Simulation summary

When CuMg2InSe4 (No. 121) (temperature: 300) is calculated with r²SCAN+rVV10, the r2SCAN BTE lattice thermal conductivity along c at room temperature is 5.77 W/(m K).
When kesterite Cu2ZnSiTe4 (temperature: 300) is calculated with r²SCAN, the r2SCAN BTE lattice thermal conductivity along c at room temperature is 7.73 W/(m K).
When Ag2CdSnSe3S (No. 7) (temperature: 300) is calculated with r²SCAN+rVV10, the r2SCAN BTE lattice thermal conductivity along c at room temperature is 0.43 W/(m K).
When Ga5As3Se3 (No. 25) (temperature: 300) is calculated with r²SCAN, the r2SCAN BTE lattice thermal conductivity along c at room temperature is 9.00 W/(m K).
When ZnAl2GeN4 (Pmn21) (temperature: 300) is calculated with r²SCAN, the r2SCAN BTE lattice thermal conductivity along c at room temperature is 78.99 W/(m K).
We ran r²SCAN on cubic Sr2Si (No. 225) (temperature: 300) and found that its r2SCAN BTE lattice thermal conductivity along c at room temperature is 6.89 W/(m K).
When ScGaO3 (Pnma) (temperature: 300) is calculated with r²SCAN, the r2SCAN BTE lattice thermal conductivity along c at room temperature is 4.81 W/(m K).
When ordered RuSe0.5S1.5 (No. 148) (temperature: 300) is calculated with r²SCAN+rVV10, the r2SCAN BTE lattice thermal conductivity along c at room temperature is 17.00 W/(m K).
We ran r²SCAN on K2Zn3SiAs4 (No. 72) (temperature: 300) and found that its r2SCAN BTE lattice thermal conductivity along c at room temperature is 0.66 W/(m K).
When ordered CdTe0.8S0.2 (No. 82) (temperature: 300) is calculated with r²SCAN, the r2SCAN BTE lattice thermal conductivity along c at room temperature is 3.73 W/(m K).
When HgGa4As4Se (No. 8) (temperature: 300, grain: 20) is calculated with r²SCAN, the r2SCAN BTE lattice thermal conductivity along c at room temperature is 3.19 W/(m K).
When ordered MgTe0.75Se0.25 (No. 31) (temperature: 300) is calculated with r²SCAN, the r2SCAN BTE lattice thermal conductivity along c at room temperature is 9.90 W/(m K).
We ran r²SCAN on Mg3ZnS4 (Pmn21) (temperature: 300, grain: 20) and found that its r2SCAN BTE lattice thermal conductivity along c at room temperature is 14.45 W/(m K).
When CdZn2O3 (No. 36) (temperature: 300) is calculated with r²SCAN, the r2SCAN BTE lattice thermal conductivity along c at room temperature is 13.52 W/(m K).
We ran r²SCAN on Ca3Al2O6 (No. 161) (temperature: 300) and found that its r2SCAN BTE lattice thermal conductivity along c at room temperature is 1.60 W/(m K).
We ran r²SCAN on Ag2MgSiTe4 (I-4) (temperature: 300) and found that its r2SCAN BTE lattice thermal conductivity along c at room temperature is 0.99 W/(m K).
When Mg2Ge2AsP3 (No. 5) (temperature: 300) is calculated with r²SCAN, the r2SCAN BTE lattice thermal conductivity along c at room temperature is 17.61 W/(m K).
We ran r²SCAN on Ca2CoTaO6 (P21/m) (temperature: 300) and found that its r2SCAN BTE lattice thermal conductivity along c at room temperature is 6.70 W/(m K).
We ran r²SCAN on LuInO3 (No. 73) (temperature: 300) and found that its r2SCAN BTE lattice thermal conductivity along c at room temperature is 9.69 W/(m K).
When LiTaTeO6 (P-31c) (temperature: 300) is calculated with r²SCAN, the r2SCAN BTE lattice thermal conductivity along c at room temperature is 17.37 W/(m K).
When karrooite (MgTi2O5) (temperature: 300) is calculated with r²SCAN, the r2SCAN BTE lattice thermal conductivity along c at room temperature is 9.67 W/(m K).
We ran r²SCAN on Na2SO3 (No. 147) and found that its r2SCAN BTE lattice thermal conductivity along c at room temperature is 0.92 W/(m K).
We ran r²SCAN on CaMg3(CO3)4 (No. 148) (temperature: 300) and found that its r2SCAN BTE lattice thermal conductivity along c at room temperature is 6.15 W/(m K).
When B3 BeTe (temperature: 300) is calculated with r²SCAN+rVV10, the r2SCAN BTE lattice thermal conductivity along c at room temperature is 83.50 W/(m K).